Computed values

* Ni21Sn2P6 [Fm-3m]: DFT-r2SCAN formation enthalpy -0.40 eV/atom
* BaCu3Si2 [Cmcm]: DFT-r2SCAN volumetric mass density 6.23 g/cc, E_compound − E_competing phases 64 meV per atom, E_coh per atom 4.08 eV/atom, Fermi-level density of states 0.36 per eV per atom
* CoBe3 [I4/mmm], (101) surface plane: DFT-r2SCAN vacuum work function 4.18 eV
* Sc3CuAl3Ge2 [P-62m], (11-20) surface plane: DFT-r2SCAN specific surface energy 1.33 J/m^2
* AgIn2AsTe2 [I-4m2]: the study of doping limits (r2SCAN+rVV10, against HSE06's band edges) n-type pinning energy below the CBM -0.11 eV, E_pin(p-type) − E_VBM 0.03 eV
* Ba3CaTi4O12 [I4mm], (310) surface plane: r2SCAN+rVV10 electron affinity at the semilocal level 3.48 eV, IE (semilocal DFT) 5.82 eV
* CaGa [Cmcm], (010) surface plane: DFT-r2SCAN (remark: on (010), N next to Ca, H to Ca and Ga) NH3 dissociation barrier relative to the adsorbed molecule at the r2SCAN level 0.86 eV, energy barrier for dissociating gaseous NH3 on the surface (r²SCAN) 0.13 eV, E_ads(dissociated NH3, adjacent fragments, r2SCAN) -1.15 eV, ETS for NH3 dissociation in r2SCAN 0.134 eV
* Sr2HgSe3 [Cc]: r2SCAN+rVV10 shear modulus 20 GPa, Young's modulus (Y) 51 GPa
* TbPdSn [P-62m]: DFT-r2SCAN average volume per atom 21.7 Å^3/atom
* AgIrS2 [R-3m]: DFT-HSE06 Nv*K* for holes (HSE06) 7.7, smallest eigenvalue of the HSE06 hole effective mass tensor 0.67 m0, largest eigenvalue of the HSE06 hole effective mass tensor 1.12 m0, smallest HSE06 direct gap between the top two valence bands near the band edge 0.41 eV, assured HSE06 complexity factor for holes 7.7, assured HSE06 hole DOS effective mass 3.59 m0
* LiGe2N3 [Cmc21]: DFT-r2SCAN net spin moment 0.00 Bohr magnetons per atom
* rock-salt VC, neutral C vacancy defect (Va_C): r2SCAN with the RPA's correction C vacancy formation energy with RPA correction -0.48 eV